First-principles data

- rhombohedral lithium metatantalate (No. 161), structure type LiNbO3, tensile axis ∥ [2-1-13], other σij = 0: r2SCAN meta-GGA interatomic distance of the most elongated Ta-O neighbor pair at 0% strain in tension 2.068 Å, interatomic distance of the most elongated Ta-O neighbor pair at 1% strain in tension 2.087 Å, interatomic distance of the most elongated Ta-O neighbor pair at 2.5% strain in tension 2.123 Å, interatomic distance of the most elongated Ta-O neighbor pair at 5% strain in tension 2.207 Å, interatomic distance of the most elongated Ta-O neighbor pair at 7.5% strain in tension 2.329 Å, interatomic distance of the most elongated Ta-O neighbor pair at 8.8% strain in tension 2.405 Å